DFT results

[DFT-HSE06] NbV2W9 [Immm]: formation energy referenced to the Fm-3m phases of VW3 and NbW3 = 8.818 meV per atom